Computed values

1. ordered Mg₀.₂Cd₀.₈O [I-4, tetragonal], (100) surface plane, 3.9-Å-thick slab: PBEsol electron affinity χ 5.00 eV
2. Co₂TaTi [P4/mmm, tetragonal]: HSEsol calculated bandgap 0.00 eV
3. Mg₃Nb₆O₁₁ [P-3m1, trigonal], bromine on the oxygen site (next to 1 Mg and 3 Nb), substitution level 1/22: HSE06 calculated largest energy gap near the Fermi level 0.870 eV, calculated E_gap (HOMO-LUMO) 0.000 eV
4. AgF₁₂Nb₂ [P-1, triclinic]: vdW-DF2 calculated bandgap 0.00 eV
5. RhCu2Al3 [P-3m1], neutral Al vacancy (8-fold site), 36-atom cell: r2SCAN density of electronic states g(E) within roughly 0.4 eV on either side of the Fermi level 0.250 states/eV per atom
6. O₄SbSc [P2₁/c, monoclinic]: AM05 (remark: doubtful: it includes the strain energy of another functional's geometry) heat of formation -2.28 eV per atom
7. CaCl₈SrZn₂ [I-4, tetragonal]: SevenNet-0 (machine-learned potential) atomic volume 25.4 A^3/atom
8. Co₆Ge₂Si [P-62m, hexagonal], arsenic on the germanium site, substitution level 1/6: HSE06 (remark: doubtful: it includes the strain energy of another functional's geometry) substitution energy -1.07 eV